{"compound": "the reaction SiHF3* → SiHF2* + F* on Co/Si-terminated CoSi2(110)", "method": "rev-vdW-DF2", "remark": "it probably has a faster way to split", "Si-F distance in the transition state (breaking bond) [Å]": 1.74, "magnitude of the transition state's imaginary frequency (rigid slab) [cm-1]": 73, "net Bader charge on the adsorbate in the transition state [e]": -0.46, "zero-point correction to the forward barrier [eV]": -0.04}